With SCAN, we obtain for the (11-20) surface of MgZnSSe in P3m1 (4.1 Å film) an E_vac − E_CBM of 3.1 eV.

Calculations on ordered Hg0.5Zn0.5S (11-20) in P3m1 (slab thickness = 5.9 Å) with DFT (PBE) yield an E_vac − E_CBM of 4.1 eV.

Calculations on a thin (001)-oriented layer of Cu2S (t ≈ 8 Å, outermost Cu atoms replaced with Ag) with DFT (PBEsol) yield an E_vac − E_CBM of 3.4 eV.

Calculations on a thin (001)-oriented layer of InO4Ta (t ≈ 8 Å, outermost O atoms replaced with Te) with DFT (PBEsol) yield an E_vac − E_CBM of 4.6 eV.

Calculations on marcasite-type FeSe2 (010) (slab thickness = 8.7 Å) with r²SCAN+rVV10 (remark: doubtful) yield an E_vac − E_CBM of 5.0 eV.

With r²SCAN+D3(BJ), we obtain for the (110) surface of BeSnP2 in I-42d (7.6 Å film) an E_vac − E_CBM of 4.6 eV.

With r²SCAN+rVV10, we obtain for an ultrathin sheet of GaTe an E_vac − E_CBM of 3.9 eV.

With hybrid DFT (HSE06), we obtain for an ultrathin sheet of ordered Sb2Se1.5S1.5 in P2/m (1-layer-thick film) an E_vac − E_CBM of 4.8 eV.